First-principles data

Calculations on the Fe_Ga–Mg_Ga center in wurtzite gallium(III) nitride (P63mc) (charge 0, spin 2, about Cs symmetry, nucleus: Ga with 4 N at 1.91 to 1.98 Å, 3.21 Å from the atom with the most spin, mean of 2 alike) with DD-PBE0 on HSE06 geometries (remark: the sign means little, as η is near 1) yield a quadrupole coupling eQVzz/h of ⁶⁹Ga of 12.2 MHz.